{"compound": "YSc2N3", "space_group": "Immm", "method": "HSE06", "calculated direct gap E_g^dir [eV]": 1.59, "calculated electronic band gap E_g with SOC included [eV]": 0.95}